crystal & theory & result \\
\hline
Σ19(331) Cu GB with S_i (site 1, supercell ×3) & PET-MAD (a learned potential) & E$_{seg}$ per defect -0.785 eV; grain boundary energy 0.615 J/m²; GB expansion e$_{GB}$ 0.639 Å \\
Ru(11$\bar{2}$3) GB with C_i at site 2 & PET-MAD (a learned potential) & E$_{seg}$ per defect -1.20 eV; GB expansion e$_{GB}$ 0.404 Å \\
a Σ17(410) grain boundary in Cu with C in hole 1 and C in hole 2 and C in hole 3 and C for its roomy atom & r²SCAN & E$_{seg}$ per defect -1.12 eV; grain boundary energy -1.75 J/m²; GB expansion e$_{GB}$ 1.08 Å \\